According to HSE06 with r2SCAN's spin-orbit shift, the CdCl2/PdSe2 vdW heterojunction has a theoretical E_g(PdSe2) of 2.25 eV and a theoretical E_g(CdCl2) of 5.39 eV. At the r2SCAN+rVV10 with HSE06 band edges level, rhombohedral CdCN2 (01-12) on top of monoclinic BiVO4 (010) shows a valence-band edge of CdCN2 above that of BiVO4 of 1.41 eV and a conduction-band edge of CdCN2 above that of BiVO4 of 1.87 eV. At the r2SCAN+rVV10 level, tetragonal PtS (101) grown on cubic CdS (110) shows a work of interfacial separation of 0.847 J m-2, a minimum distance across the interface d_min of 2.16 angstrom and an interface dipole barrier of 0.358 eV. According to r2SCAN+rVV10 with HSE06 band edges, Fdd2 Sr3As4(010) on I41/amd TiO2(112) has a valence-band edge of Sr3As4 above that of TiO2 of 3.30 eV and a conduction-band edge of Sr3As4 above that of TiO2 of 0.841 eV.